formula & case & theory & remark & net Mo atom uptake per ALD cycle at 100 °C [atoms/nm²] & net Mo atom uptake per ALD cycle at 200 °C [atoms/nm²] & net Mo atom uptake per ALD cycle at 300 °C [atoms/nm²] \\
\hline
thermal ALD of Mo on Mo(110) from MoCl4, then chd & doses: 10 Pa for 2 s then 100 Pa for 10 s, with 5 s purges, chd: 1,3-cyclohexadiene & a mean-field microkinetic model on r2SCAN+rVV10//rev-vdW-DF2 (worse than guessing on published processes) & this model missed its lab check; no growth of Mo; that may be false, as this functional puts deposition too far uphill & 0.00 & 0.00 & 0.00 \\